ordered Al0.75In0.25Se in Pm-3m, #221, ε_[110] = +0.8%, uniaxial by PET-MAD-S 1.6 (machine-learned potential) → lowest optical phonon at the zone centre (negative if imaginary) 52.75 cm⁻¹